Simulation summary

* ordered Ga0.5Al0.5N (P3m1): DFT-r2SCAN bulk modulus 204 GPa
* Li2YTa2O7 (I4/mmm): DFT-r2SCAN bulk modulus 118 GPa